DFT results

[r2SCAN] cubic MgSe4Zn3 (P-43m), Si_Zn, an ordered alloy (remark: this charge state isn't settled): distance from the Si atom to its nearest neighbour, Se (charge +2) = 2.31 Å, displacement of the Si atom from the lattice site (charge +2) = 0.02 Å, distance from the Si atom to its nearest neighbour, Se (charge +1) = 2.48 Å, displacement of the Si atom from the lattice site (charge +1) = 0.01 Å, distance from the Si atom to its nearest neighbour, Se (charge 0) = 2.43 Å, displacement of the Si atom from the lattice site (charge 0) = 1.56 Å
[rev-vdW-DF2//r²SCAN+rVV10] hydroxyl-covered α-Al2O3(0001) surface bearing 15.3 bridging OH groups nm⁻², reaction O-H* + Cu(hfac)2 → O-Cu(hfac)* + Hhfac (first ligand exchange), 1.37 nm² cell (remark: r2SCAN+rVV10 missed its lab check on barriers; crowded by its periodic images): activation barrier (from the adsorbed state) = 1.23 eV, transition-state energy (relative to the separated reactants) = -0.39 eV, reverse barrier (from the adsorbed products) = 0.14 eV
[ωB97M-V/C-PCM//B3LYP-D4] Si–Si bond of the Si cluster SiHF2–SiH3 oxidized by aqueous CH3C(O)OOH in the presence of HF, 3 further explicit waters, etchant at 1 mol/L, its parts already together, multistep oxidation (remark: this method missed its lab check; the change with temperature is unreliable): log10 of the Eyring rate per bond in s⁻¹ (80 °C, 1 mol/L of preassociated etchant) = 1.8
[ωB97M-V/SMD//B3LYP-D4] the intermediate in the aqueous cleavage of the Si-C bond of Si(OH)3-C6H5 (a cluster model of a low-k film, as made or after a plasma) by acid hydrolysis with H3O⁺, 3 further explicit waters, etchant at 1 mol/L, direct path with no adduct; at this point: with the bond whole: Si-C Wiberg bond order (bond to the leaving group) = 0.31, intrinsic atomic orbital charge on the central Si = 1.92 e, intrinsic atomic orbital charge on the leaving C = -0.39 e
[HSE06] periclase (MgO), N_O–Li_Mg pair, in its lowest form at each charge (remark: the supercell may bias an open shell's anisotropy; not checked against measurements): lowest principal value of the elastic dipole (positive if it expands the crystal) (charge +3, Fermi level at the valence band top) = 10.0 eV, middle principal value of the elastic dipole (positive if it expands the crystal) (charge +3, Fermi level at the valence band top) = 13.2 eV, highest principal value of the elastic dipole (positive if it expands the crystal) (charge +3, Fermi level at the valence band top) = 25.1 eV
[transition-state theory on rev-vdW-DF2//r²SCAN+rVV10] otherwise clean GaP(001)(2×4) terminated by heterodimers, reaction AsH2C(CH3)3(g) + Cl* → AsHC(CH3)3* + HCl(g) (exchange with a surface group; the molecule's H atom bonds to the surface group's Cl atom, and the rest of the molecule stays on the surface) at a surface Ga atom, a neighbouring P bears H, 2.36 nm² cell (remark: not checked against measurements; the barrier may be largely the molecule's release from another site; the products lie above the transition state): log10 of the rate constant of crossing the barrier in s⁻¹ (from the adsorbed state, 400 °C) = 5.5, log10 of the rate constant of crossing the barrier in s⁻¹ (from the adsorbed state, 550 °C) = 6.8, log10 of the rate constant of crossing the barrier in s⁻¹ (from the adsorbed state, 700 °C) = 7.7
[DD-PBE0 on r²SCAN geometries] an extra Ir atom in amorphous SiBCN with 8% H, charge +1, Fermi level at mid-gap, mean over cells' lowest sites (remark: not checked against measurements; the glass is a bond-switching model; the guest binds to a flaw of the glass in some cells; an electronic state is unsure; the glass settled further in some cells): solution energy (against a free Ir atom) = -6.49 eV
[PBEsol] 2H-Se2W, N_Se, 2H polytype, at the measured lattice, charge -1, C3v symmetry, local vibrational mode: the 2nd highest of 3, mainly a stretch of W-N, degenerate: harmonic wavenumber = 559 cm-1